{"compound": "Ge₆S₃SeTe₂", "space_group": "P1, no. 1", "method": "PBEsol", "a-axis lattice constant [Å]": 3.942, "lattice parameter b [Å]": 7.271, "c [Å]": 10.26}
{"compound": "tin bismuth selenide Sn₅BiSe₆", "space_group": "C2/m, no. 12", "system": "lead incorporated on the tin sublattice (site 3 of 3), site fraction 1/20", "method": "optB88-vdW", "remark": "doubtful: the cells may differ in a second way, such as a distortion that only some of them made, so their differences needn't come from the stated change", "D(E) averaged from about 0.4 eV below to about 0.4 eV above EF [states/eV per atom]": 0.329}
{"compound": "niobium gold carbide Nb₂AuC", "space_group": "R3m, no. 160", "system": "(112̄0)-oriented surface, 6.2-Å-thick slab", "method": "r2SCAN", "average nearest-neighbor distance ⟨dNN⟩ [Å]": 2.226, "vertical distance between the film's topmost and bottommost nuclei [Å]": 4.631, "minimum distance between any two atoms [Å]": 2.039}
{"compound": "platinum tin niobium sulfide PtSn₂Nb₂S₁₀", "space_group": "Cm, no. 8", "system": "isolated sheet, 2 layers thick", "method": "r²SCAN+D3(BJ)", "remark": "doubtful: the gap is so narrow that the bands may be crossed or inverted", "calculated direct band gap [eV]": 0.215}
{"compound": "InAl₄P₃Sb₂", "space_group": "R3m, no. 160", "system": "gallium incorporated on the indium sublattice, site fraction 1/4", "method": "PBEsol", "calculated maximum gap around the Fermi energy [eV]": 0.376, "calculated highest occupied to lowest unoccupied eigenvalue gap [eV]": 0.376}
{"compound": "lead tin selenide PbSnSe₂", "space_group": "R3̄m, no. 166", "method": "r2SCAN", "ΔHf [eV per atom]": -0.54}
{"compound": "CaPtAl2", "system": "(11-20) film, about 9 Å thick (on the ordered crystal's own axes), with In for the outermost Al", "method": "PBEsol", "D(E) averaged from about 0.2 eV below to about 0.2 eV above EF [states/eV per atom]": 0.535}
{"compound": "Zr₆O₃N", "space_group": "R3, no. 146", "method": "r2SCAN", "calculated density [g/cm^3]": 7.021, "average nearest-neighbor distance ⟨dNN⟩ [Å]": 2.257, "a-axis lattice constant [Å]": 5.631, "c [Å]": 15.74, "mean bond length at the O site for 6-fold coordination [Å]": 2.295, "mean bond length at the N site for 6-fold coordination [Å]": 2.264}
{"compound": "LaGe (lanthanum monogermanide)", "space_group": "P2₁/m, no. 11", "method": "HSE06", "D(E) averaged from about 0.4 eV below to about 0.4 eV above EF [states/eV per atom]": 0.605}
{"compound": "YSO", "space_group": "Cmce", "system": "(110) surface, 10.2 Å film", "method": "HSE06", "calculated band gap [eV]": 2.76}
{"compound": "CdHg3S2Te2", "space_group": "R3m", "system": "(11-20) surface, 8.7 Å film", "method": "HSE06", "ionization energy [eV]": 5.77}
{"compound": "Co7Ge3", "space_group": "C2/m", "method": "PBEsol", "ΔHf [eV per atom]": -0.15}
{"compound": "intermetallic La₃Pt₃Ni(100) slab", "space_group": "Imm2, no. 44", "system": "10.1-Å-thick slab", "method": "r2SCAN", "γ_surf [J/m2]": 1.18}
{"compound": "tantalum tungsten rhenium sulfide TaWReS₆", "space_group": "Cm, no. 8", "system": "isolated sheet, 3 layers thick", "method": "rVV10", "calculated band gap [eV]": 0.63}
{"compound": "Hf₄SSe₄Te₃", "space_group": "P1, no. 1", "system": "neutral hafnium-site vacancy (next to 2 S and 4 Se), 24-atom supercell", "method": "HSE06+D3(BJ)", "remark": "doubtful: the cell, or its vacuum, may be too small for this result", "D(E) averaged from about 0.4 eV below to about 0.4 eV above EF [states/eV per atom]": 0.255}
{"compound": "copper tantalum vanadium telluride Cu₆TaVTe₈", "space_group": "P4̄m2, no. 115", "system": "neutral antisite tantalum on the tellurium sublattice (next to 3 Cu and 1 Ta), 32-atom supercell", "method": "LDA+U", "total spin magnetic moment of the cell [μB]": 1.002, "maximum atom-resolved spin moment [μB]": 0.456}
{"compound": "nickel silicide Ni₃Si₄", "space_group": "R3̄m, no. 166", "system": "(112̄0)-oriented surface, 9.0-Å-thick slab", "method": "r2SCAN", "D(E) averaged from about 0.2 eV below to about 0.2 eV above EF [states/eV per atom]": 0.335}
{"compound": "barium calcium bromide BaCa₂Br₆", "space_group": "P3̄1m, no. 162", "system": "(112̄0)-oriented surface, 11.0-Å-thick slab", "method": "PBEsol", "γ_surf [J/m2]": 0.25}
{"compound": "intermetallic TaPt", "space_group": "Pmma, no. 51", "system": "aluminum incorporated on the platinum sublattice, site fraction 1/16", "method": "HSE06", "D(E) averaged from about 0.4 eV below to about 0.4 eV above EF [states/eV per atom]": 0.568}
{"compound": "intermetallic Nb₅IrRh₄(110) slab", "space_group": "P4/mmm, no. 123", "system": "8.0-Å-thick slab", "method": "r2SCAN", "D(E) averaged from about 0.2 eV below to about 0.2 eV above EF [states/eV per atom]": 0.970}
{"compound": "Ga5NP3As", "space_group": "R3m", "system": "(11-20) surface, 7.5 Å film", "method": "PET-OMAD-S+D3(BJ) (machine-learned potential)", "γ_surf [J/m2]": 0.90}
{"compound": "BeHg₄Se₃TeS", "space_group": "C2, no. 5", "method": "B1WC", "calculated band gap [eV]": 0.39}
{"compound": "PbGeI4", "space_group": "C2/m", "method": "LDA", "electron band mass [m₀]": 0.29}
{"compound": "BaPtTeO₆(112̄0) slab", "space_group": "P312, no. 149", "system": "7.9-Å-thick slab", "method": "HISS", "remark": "doubtful: the cells may differ in a second way, such as a distortion that only some of them made, so their differences needn't come from the stated change", "electron affinity χ [eV]": 4.31}
{"compound": "Cd₃S₂Te(010) slab", "space_group": "Fdd2, no. 43", "system": "19.2-Å-thick slab", "method": "HSE06", "calculated band gap [eV]": 1.96}
{"compound": "barium zinc indium germanide Ba₂Zn₄InGe₃", "space_group": "P4̄m2, no. 115", "system": "cadmium incorporated on the indium sublattice, site fraction 1/4", "method": "r2SCAN", "substitutional energy [eV]": 0.37}
{"compound": "intermetallic Ba₄Zn₃AgPb₄", "space_group": "Imm2, no. 44", "method": "SevenNet-l3i5 (machine-learned potential)", "K0 [GPa]": 31}
{"compound": "MnCoB2", "space_group": "Pmc21", "system": "(010) surface, 7.9 Å film", "method": "HSE06", "remark": "doubtful: the cells may be in different spin or electronic states, so their differences needn't come from the stated change", "D(E) averaged from about 0.2 eV below to about 0.2 eV above EF [states/eV per atom]": 0.117, "spin polarization P close to the Fermi level [%]": 58.65}
{"compound": "Sc₄C₂STe", "space_group": "Amm2, no. 38", "method": "r2SCAN", "a-axis lattice constant [Å]": 12.60, "lattice parameter b [Å]": 3.504, "c [Å]": 6.068, "calculated density [g/cm^3]": 4.507, "average nearest-neighbor distance ⟨dNN⟩ [Å]": 2.462, "mean bond length at the Te site for 6-fold coordination [Å]": 2.964}
{"compound": "intermetallic Mg₅Y", "system": "(101) surface slab, ~13 Å thick ({301} of the parent tetragonal lattice), outermost Mg replaced by Cd", "method": "MGGAC", "calculated band gap [eV]": 0.00}
{"compound": "VCo3Ni3", "space_group": "P63/m", "system": "(0001) surface, 10.0 Å film", "method": "PBEsol", "remark": "doubtful", "net magnetization [μB/atom]": 0.65}
{"compound": "intermetallic Pt₄PdCu₇", "space_group": "P3̄m1, no. 164", "system": "cadmium incorporated on the copper sublattice (site 1 of 4), dopant: Cd, 14.3%", "method": "MS-PBEl", "D(E) averaged from about 0.4 eV below to about 0.4 eV above EF [states/eV per atom]": 0.471}